Simulation summary

Calculations on a random solid solution of YGe₁₋ₓGaₓ (x = 0.267) [Cmcm] with DFT-r2SCAN yield a volume of 23 Å³ per atom.
Calculations on sulfur substituting for oxygen paired with a lithium interstitial defect in alpha-quartz silica with PBE0 (remark: S_O–Li_i(+1) is lower with its parts further apart; the host may rearrange around S_O–Li_i(-1)) yield a transition level above valence band (+1/-1) of 6.54 eV.
With r²SCAN+rVV10 with HSE06 band edges, we obtain for magnesium substituting for aluminum in tetragonal copper(I) tetrabromoaluminate (CuAlBr₄) [P4̄2c] (remark: further charges may be stable) a zero phonon line (electron capture at charge 0) of 2.89 eV, a relaxation energy (electron capture at charge 0) of 0.24 eV, a mean phonon energy (electron capture at charge 0) of 34 meV, a lower bound on the Huang Rhys factor (electron capture at charge 0) of 6.9, a classical barrier to nonradiative capture (electron capture at charge 0) of 7.42 eV and an emission peak if radiative (electron capture at charge 0) of 2.65 eV.
With r²SCAN+rVV10, we obtain for monoclinic ScHf₃Se₈ [C2/m] an energy of formation of -1.5 eV per atom.
Calculations on a missing arsenic atom in monoclinic Be₂Ge₂AsP₃ [C2] with r²SCAN with HSE06 band edges yield a zero phonon line (hole capture at charge -1) of 0.91 eV, a relaxation energy (hole capture at charge -1) of 0.19 eV, a mean phonon energy (hole capture at charge -1) of 31 meV, a lower bound on the Huang Rhys factor (hole capture at charge -1) of 6.0, a classical barrier to nonradiative capture (hole capture at charge -1) of 0.69 eV and an emission peak if radiative (hole capture at charge -1) of 0.72 eV.
Calculations on boron substituting for carbon paired with a missing silicon atom in 3C-silicon carbide [F4̄3m] with DFT-r2SCAN (remark: B_C–v_Si(0) can rearrange into a lower defect; v_Si can rearrange into a lower defect) yield a binding energy (positive if they attract) (B_C(0) + v_Si(0) → B_C–v_Si(0)) of 1.71 eV.
With DFT-HSE06, we obtain for the orthorhombic LiSrSb (101) surface [Pnma] (Sb termination above 2 Sr, from the bulk band edges) an electron affinity of 2.0 eV.
Calculations on the orthorhombic NbCoB₂ (101) surface [Pnma] (2 Co termination above 2 B) with DFT-r2SCAN yield a work function of 4.3 eV.
With r²SCAN with HSE06 band edges, we obtain for a missing oxygen atom in trigonal BaCa₂MgSi₂O₈ [P3̄] (6g site at (0.12, 0.35, 0.68)) (remark: further charges may be stable) a unpaired electrons (charge +2) of 0.00, a unpaired electrons (charge 0) of 0.00, a unpaired electrons (charge -1) of 1 and a unpaired electrons (charge -2) of 0.00.
With r²SCAN+rVV10, we obtain for the rhombohedral La₈IrSe₄S₃ (101̄1) surface [R3̄m] (Se (out of Se₂S₂) termination above 3 La (out of 4 La) and IrSe₂S and, on the other side, La (out of 4 La) termination above SeS₂ (out of Se₂S₂) and 4 La) a mean surface energy of 1.28 J/m² and a mean tensile surface stress averaged over directions of 0.0 N/m.
Calculations on the monoclinic La₃Ag₄Si₂ (401̄) surface [C2/m] (Ag termination above AgSi) with DFT-r2SCAN yield a work function of 3.0 eV.
Calculations on gallium substituting for silicon paired with a fluorine interstitial defect in zinc-blende SiGe [F4̄3m] (alloy in an ordered configuration) with DFT-HSE06 (remark: Ga_Si–F_i(0) can rearrange into a lower defect; Ga_Si–F_i can rearrange into a lower defect; shallow levels aren't counted) yield a highest stable charge of 0 e.